First-principles data

The (111) face of In$_2$Y$_6$N (Fm-3m) (22.1 Å film) was studied in r2SCAN+D3(BJ)-ATM, where its electron work function equals 3.58 eV. The (100) face of Rh$_2$Sb (Pnma) (5.7 Å film) was studied in DFT (r2SCAN), where its electron work function equals 4.65 eV. The (100) surface of AuIn8 (I4/mmm) (4.9 Å film) was studied in HISS, where its electron work function equals 4.31 eV. Within hybrid DFT (HSE06), the (001) face of Zr$_2$YN$_3$ (I4/mmm) (13.9 Å film) (remark: doubtful) is found to have an electron work function of 2.08 eV. Within DFT (PBEsol), the (10-11) surface of Pt2Au3 (R-3m) (4.9 Å film) is found to have an electron work function of 5.82 eV. Within DFT (PBEsol), the (110) face of CoRu$_2$Sc$_3$ (P4/mmm) (8.9 Å film) is found to have an electron work function of 4.07 eV. Within BLYP, the (0001) surface of La8Ir3 (R-3) (8.1 Å film) (remark: doubtful) is found to have an electron work function of 1.07 eV. Within DFT (PBEsol), the (001) face of HgTl$_2$GeTe$_4$ (I-42m) (10.5 Å film) is found to have an electron work function of 4.89 eV. The (100) face of Al$_2$ZnW (I-4m2) (7.4 Å film) was studied in DFT (r2SCAN), where its electron work function equals 4.27 eV. The (110) surface of La2AsSe (P4/mmm) (9.1 Å film) was studied in HISS (remark: doubtful), where its electron work function equals 2.67 eV. The (100) surface of PtNiGa (C2/m) (12.0 Å film) was studied in hybrid DFT (HSE06), where its electron work function equals 4.74 eV. Within WC, the (001) face of La$_3$PAs$_2$ (Immm) (12.9 Å film) is found to have an electron work function of 3.20 eV. A sheet of VSnPt2Se8 (C2/m) (1 layer) was studied in BEEF-vdW, where its electron work function equals 5.81 eV. The (11-20) surface of V2IrC (P63/mmc) (7.1 Å film) was studied in r2SCAN+SOC, where its electron work function equals 4.24 eV. The (10-10) face of Cu$_4$Ag$_5$ (P31m) (16.5 Å film) was studied in DFT (r2SCAN), where its electron work function equals 4.20 eV. Within HISS+SOC, the (110) surface of IrRhIn2 (Fm-3m) (9.1 Å film) is found to have an electron work function of 4.79 eV.